Simulation summary

When Zn_W defect in a free-standing 2H-WS2 monolayer is calculated with r²SCAN+rVV10 (remark: such values missed their lab check), the charge-state transition level (−1/−2) referenced to the VBM is 2.22 eV, the charge-state transition level (−1/−2) under the CBM is -0.24 eV and the vacuum-referenced (-1/-2) charge transition level is -3.74 eV.
We ran r²SCAN with HSE06 band edges + a hydrogenic model with r²SCAN's band mass on a B atom occupying a Cd lattice site in zinc-blende CdS [F-43m, #216] (remark: this method missed its lab check) and found that its charge-state transition level (+1/0) referenced to the VBM is 2.08 eV and its charge-state transition level (+1/0) under the CBM is 0.03 eV.
We ran HISS on a La–vacancy defect pair (La_{Hf}–v_{O}) in monoclinic HfO2 (O site surrounded by 3 Hf atoms averaging 2.08 Å away, m_tot(q = -1) = 0 μB, m_tot(q = -2) = 1 μB) (remark: this method missed its lab check) and found that its charge-state transition level (−1/−2) referenced to the VBM is 6.25 eV and its charge-state transition level (−1/−2) under the CBM is 0.32 eV.
We ran HSE06 on Al on Ge's site in α-quartz GeO2 [P3121] (remark: not converged with the cell's size; the host's gap may be too narrow; not checked against measurements) and found that its charge-state transition level (+3/0) referenced to the VBM is 1.43 eV and its charge-state transition level (+3/0) under the CBM is 4.43 eV.